Calculated properties

Pm6WO12 [R-3] by r2SCAN -> NN W–O separation 1.95 angstrom, NN Pm–O separation 2.27 angstrom